DFT results

- La5FeAg2 [#55]: HISS electronic density of states near the Fermi level (within about 0.4 eV) 0.881 states/eV per atom
- Co4InSe8 [#216], neutral Se vacancy (4-fold site), 26 atoms per supercell: DFT (LDA) electronic density of states near the Fermi level (within about 0.4 eV) 0.729 states/eV per atom
- CaRu6P4 [#187], neutral P vacancy (9-fold site), 33 atoms per supercell: DFT (LDA) electronic density of states near the Fermi level (within about 0.4 eV) 0.786 states/eV per atom
- ordered TiTa0.75Nb0.25C2 [#2], Si atom occupying a C lattice site (site 4 of 4), 1 out of 16: DFT (r2SCAN) electronic density of states near the Fermi level (within about 0.4 eV) 0.305 states/eV per atom
- Sc5PdGa4 [#123]: r2SCAN+D3(BJ)-ATM electronic density of states near the Fermi level (within about 0.4 eV) 0.496 states/eV per atom
- NiAl3 [#62], Sn atom occupying a Ni lattice site, 1 out of 8: hybrid DFT (HSE06) electronic density of states near the Fermi level (within about 0.4 eV) 0.204 states/eV per atom
- Pt5Al [#65], Au atom occupying a Pt lattice site (site 1 of 3), 1 out of 30: DFT (r2SCAN) electronic density of states near the Fermi level (within about 0.4 eV) 0.669 states/eV per atom
- Nb3B2 [#127]: r2SCAN+rVV10 electronic density of states near the Fermi level (within about 0.4 eV) 0.286 states/eV per atom
- TiSnSe2Te2 [#10]: OFR2 electronic density of states near the Fermi level (within about 0.4 eV) 0.433 states/eV per atom
- Pd7In [Fm-3m]: DFT-PBEsol electronic density of states near the Fermi level (within about 0.4 eV) 1.182 states/eV per atom
- YbRhIn5 [#123], Ca atom occupying an Yb lattice site, 1 out of 4: r2SCAN+SOC (remark: doubtful) electronic density of states near the Fermi level (within about 0.4 eV) 1.123 states/eV per atom
- CsCl-type TiRu, Rh atom occupying a Ru lattice site, 1 out of 16: MS-PBEl electronic density of states near the Fermi level (within about 0.4 eV) 0.327 states/eV per atom
- CrB-type NbB, Ir atom occupying a Nb lattice site, 1 out of 14: DFT (r2SCAN) electronic density of states near the Fermi level (within about 0.4 eV) 0.313 states/eV per atom
- Zr5GeSb3 [#193], Si atom occupying a Sb lattice site, 1 out of 12: DFT (LDA) electronic density of states near the Fermi level (within about 0.4 eV) 0.478 states/eV per atom
- Ti3TaC2N2 [#166], neutral Ta vacancy, 32 atoms per supercell: DFT-PBEsol electronic density of states near the Fermi level (within about 0.4 eV) 0.313 states/eV per atom
- Hf10In3Sb3 [#189]: DFT (r2SCAN) electronic density of states near the Fermi level (within about 0.4 eV) 0.575 states/eV per atom
- L10 CoPt, Cr atom occupying a Pt lattice site, 25% Cr substitution: SCAN electronic density of states near the Fermi level (within about 0.4 eV) 0.996 states/eV per atom, spin polarization near EF -23.43 %, total magnetic moment per cell 12.4 Bohr magnetons, maximum site-projected spin moment 3.294 Bohr magnetons
- Nb3WO6 [#1]: HSEsol (remark: doubtful: the cell's symmetry or starting geometry may have kept it from a lower structure) electronic density of states near the Fermi level (within about 0.4 eV) 0.472 states/eV per atom
- Nb12Al13Co [#10], far configuration: HSEsol electronic density of states near the Fermi level (within about 0.4 eV) 0.410 states/eV per atom
- Yb2MnS4 thiospinel, neutral Yb vacancy, 28 atoms per supercell: PBEsol+SOC (remark: doubtful; 4f moments left out) electronic density of states near the Fermi level (within about 0.4 eV) 0.319 states/eV per atom, total magnetic moment per cell 17 Bohr magnetons, maximum site-projected spin moment 3.967 Bohr magnetons, largest magnitude of the atomic orbital moment μL 0.018 Bohr magnetons
- FeIr4Co3 [C2/m], Ni substituting for Ir, 1 in 16: hybrid DFT (HSE06) electronic density of states near the Fermi level (within about 0.4 eV) 0.529 states/eV per atom, spin polarization near EF 2.55 %, total magnetic moment per cell 49.34 Bohr magnetons, maximum site-projected spin moment 3.541 Bohr magnetons
- SrPt2Zn3 [P6/mmm], neutral Sr interstitial, 36-atom cell: DFT-PBEsol electronic density of states near the Fermi level (within about 0.4 eV) 0.402 states/eV per atom
- WMoRu4Ir2 [Amm2]: r2SCAN-L electronic density of states near the Fermi level (within about 0.4 eV) 0.713 states/eV per atom
- TiTaAlC [#187]: v2-sregTM electronic density of states near the Fermi level (within about 0.4 eV) 0.335 states/eV per atom